First-principles data

## InGaZnO₄ in the amorphous phase, O atom (neighbours Ga at 1.88 Å (which has 5 O), Zn at 1.96 Å (4 O), In at 2.18 Å (5 O); 2.68 Å from the defect) at interstitial H (charge -1; as H on metal; nearest metals In at 1.9 Å, In at 1.9 Å, Ga at 2.8 Å, Ga at 2.8 Å and Zn at 3.2 Å)
r2SCAN ΔSCF results
remark: not checked against measurements; a learned potential made the glass; usually not the lowest form at this charge; includes a lasting rearrangement of the glass; without the cell's charged background, about 0.2 eV higher per unit of positive charge
XPS chemical shift ΔEb of the O 1s level relative to its mean in the defect-free film: -0.90 eV